Computed values

| compound | space group | case | theory | result |
|---|---|---|---|---|
| AuSCl | P-1 | - | r2SCAN+rVV10 | abs(CQ) for Cl 54.9 MHz; highest Cl NQR frequency 27.4 MHz |
| tetragonal Mn₂VO₆ | P4₂/mnm, #136 | - | DFT-HSE06 | maximum absolute local magnetic moment on Mn (atomic-sphere integration) 2.69 μ_B; maximum absolute local magnetic moment on V (atomic-sphere integration) 0.81 μ_B |
| A15 V₃Ir | Pm3̄n, #223 | - | DFT-r2SCAN | average Bader charge of V 0.81 e; average Bader charge of Ir -2.42 e |
| Ce2NSBr2 | Pmc21 | - | r2SCAN+rVV10 | Ce 5d orbital occupancy per atom 1.5; centroid of the occupied Ce 5d PDOS (E_VBM = 0) -3.50 eV; Ce 4f orbital occupancy per atom 1.1; centroid of the occupied Ce 4f PDOS (E_VBM = 0) -1.08 eV; N 2p orbital occupancy per atom 3.8; centroid of the occupied N 2p PDOS (E_VBM = 0) -2.35 eV |
| orthorhombic CsYHgSe₃ | Cmcm, #63 | - | r2SCAN+rVV10 | centroid of the occupied Se 4p PDOS (E_VBM = 0) -1.77 eV |
| rhombohedral YBO₃ | R3̄c, #167 | - | DFT-r2SCAN | formation energy from the elements -3.3 eV/atom |
| monoclinic HfAs₂O₇ | P2₁/c, #14 | - | DFT-r2SCAN | electron DOS effective mass 0.58 m_e; effective density of states in the conduction band at 300 K 1.1e+19 per cm³; CB1–CB2 separation 0.25 eV; effective mass of holes 42 m_e; valence-band density-of-states effective mass 20 m_e; NV (300 K) 2.2e+21 per cm³ |
| cubic Cs₂NaCmI₆ | Fm3̄m, #225 | - | r2SCAN+rVV10 | Cm local moment mCm 6.80 μ_B |
| MoTeO6 | R-3 | - | r2SCAN shifted to the HSE06 gap | RI at 589 nm (polarization ⊥ c) 2.61; real part of the refractive index for E ∥ c at 589 nm 2.67 |
| CsFeCr2O8 | P-3 | - | r2SCAN+U | magnetic moment 0.0 μB per atom |
| triclinic Li₇Co₅O₁₂ | P1̄, #2 | - | DFT-HSE06 | maximum absolute local magnetic moment on Co (atomic-sphere integration) 0.94 μ_B |
| orthorhombic HfTiW | Imma, #74 | - | DFT-r2SCAN | absorption cross section per particle volume (C_abs/V) for a small sphere immersed in water, 400 to 700 nm 9.9 μm²/μm³; absorption cross section per particle volume (C_abs/V) for a small sphere immersed in water, 700 to 1350 nm 4.8 μm²/μm³ |
| orthorhombic TiAuSi | Pnma, #62 | - | DFT-r2SCAN | ρλ figure of merit along the worst transport axis 27.6 ×10⁻¹⁶ Ω m² |
| monoclinic Li₂RhCl₆ | P2₁/c, #14 | - | DFT-r2SCAN | formation energy from the elements -1.3 eV/atom |
| Y2Sb | I4/mmm | - | r2SCAN+rVV10 | real dielectric function ε1(633 nm) 4.5; imaginary permittivity ε″ at 633 nm 9.2 |
| trigonal EuCrTeO₆ | P3̄1c, #163 | 151Eu Mössbauer spectroscopy | DFT-r2SCAN | δ(Eu) relative to EuF₃ -2.0 mm/s |
| orthorhombic ScPd₈Bi₂ | Immm, #71 | - | DFT-r2SCAN | Fermi-level density of states 0.33 per eV per atom |
| monoclinic Zr₂TiNi₄Sb₄ | Pm, #6 | - | DFT-r2SCAN | volume 18 A^3/atom |
| hexagonal SrCu₂In₃ | P6/mmm, #191 | - | DFT-r2SCAN | unscreened intraband plasma energy 5.87 eV; lowest plasmon energy ħω_pl 11.65 eV; Q_LSP (−ε′/ε″) at 633 nm 0.58; solar energy absorption of an opaque layer 32 %; VLT (10 nm film) 26 %; spectral extent of optical hyperbolicity 0.00 eV |
| trigonal NiPdPuO₆ | P3̄1c, #163 | - | DFT-HSE06 | maximum absolute local magnetic moment on Pu (atomic-sphere integration) 2.27 μ_B; maximum absolute local magnetic moment on Ni (atomic-sphere integration) 1.71 μ_B |
| monoclinic YMgAg₆ | C2/m, #12 | - | DFT-r2SCAN | formation energy from the elements -0.2 eV/atom |
| monoclinic Rb₂Tb₂NpS₆ | C2/m, #12 | - | r2SCAN+rVV10 shifted to the HSE06 gap | long-wavelength refractive index 2.09; electronic contribution to the dielectric constant 4.35; index of refraction n for 589 nm light 2.17; long-wavelength birefringence 0.151; optical anisotropy Δn (589 nm) 0.185; Abbe's number 17 |
| tetragonal Sr₂CrNpO₆ | I4/m, #87 | - | r2SCAN+U | electron effective mass 14.00 m_e |
| SrCa5Te6 | C2/m | - | r2SCAN+rVV10 | elastic stiffness C46 9.8 GPa |